Computed values

With PBE0, we obtain for hexagonal Lu<sub>5</sub>Ge<sub>3</sub> (P6<sub>3</sub>/mcm, #193) a lattice constant a of 8.292 angstrom and a c of 6.226 angstrom. In experiments on it, a = 8.24, c = 6.17 Å (hexagonal).
Calculations on AlB2-type MnB<sub>2</sub> (P6/mmm, #191) with B3LYP yield a spin magnetic moment μ<sub>S</sub> on the manganese atom of 3.44 μB. As measured, it has an ordered moment of 2.6 μB (for Mn, 77 K).
Calculations on orthorhombic CeTe<sub>3</sub> (Cmcm, #63) with rev-vdW-DF2 yield a spin magnetic moment μ<sub>S</sub> on the cerium atom of 0.77 μB.
With LDA, we obtain for hexagonal GaPtMn (P6<sub>3</sub>/mmc, #194) a formation energy from the elements of -0.30 eV/atom.